Task: estimate the HSE06 hybrid DFT result for Ir on Hf's site in monoclinic HfO2 (P21/c) (charge 0, spin 1/2, about C1 symmetry, nucleus: Ir with 6 O at 1.94 to 2.13 Å, part of the defect and with the most spin) (remark: transition-metal guests' couplings missed their lab check; the orbital term is left out, and may be large; the isotropic part lacks core polarization; in a test radical the isotropic part was over 25% off the all-electron value).
Answer: anisotropic ¹⁹³Ir hyperfine constant b (A∥ = a + 2b) -19.9 MHz

Task: estimate the PBEsol on HSE06 geometries result for Ir_Si in beta-Si3N4 (charge 0, spin 1/2, about Cs symmetry, nucleus: Ir with 5 N at 1.86 to 2.49 Å, part of the defect and with the most spin) (remark: transition-metal guests' couplings missed their lab check; the orbital term is left out, and may be large; the isotropic part lacks core polarization).
Answer: anisotropic ¹⁹³Ir hyperfine constant b (A∥ = a + 2b) 18.8 MHz